1. Ba2MgTeO6 in Fm-3m: DFT-HSE06 calculated least direct gap 3.94 eV
2. Ca2TiSnO6 in P21/c: DFT-HSE06 calculated least direct gap 4.11 eV
3. monoclinic Hg₂Zn₂(SO₄)₃ in Cc, monoclinic: DFT-HSE06 calculated least direct gap 4.05 eV
4. orthorhombic KNaLuF₅ in Ama2, orthorhombic: DFT-HSE06 calculated least direct gap 8.49 eV